Computed values

Y8GaSb3Te4 [R-3m], lead atom occupying an antimony lattice site (PbSb), 1 in 6 by optB88-vdW => D(E) averaged from about 0.4 eV below to about 0.4 eV above E_F 0.309 states/eV per atom
PtCoO2 [R-3m], Re substituting for Pt, 1 in 7 by r2SCAN+rVV10 => D(E) averaged from about 0.4 eV below to about 0.4 eV above E_F 0.238 states/eV per atom, DOS spin polarization near E_F -7.80 %, cell spin magnetic moment 2.249 Bohr magnetons, largest atomic spin magnetic moment 1.190 Bohr magnetons